Computed values

HSEsol run on Al5P3As2 [R3m], under uniaxial strain of -1% in the [0001] direction finished: calculated bandgap energy = 1.9 eV
rev-vdW-DF2 run on Cr2OTeCl2 [Pmm2], cell parameters taken from Cr2OTeBr2 finished: calculated bandgap energy = 0.0 eV